DFT results

According to r2SCANh, MnRuO4 (space group I41md) has a calculated bandgap energy of 0.80 eV. At the HSE06 level, CaCuCoF₇ (space group C2/c) shows a mean atomic volume of 13.6 Å^3/atom. At the r2SCAN level, ScRh3O6 (space group Pc) shows a mean atomic volume of 10.4 Å^3/atom. According to r2SCAN+rVV10, BaHg₃Sc₂Os₂O₁₂ (space group Pn3̄) has a largest atomic magnetic moment of 1.25 μ_B, a saturation magnetic polarisation J_s of 0.00 T and a lowest energy among non-FM spin configurations, referenced to FM of -118 meV per magnetic atom.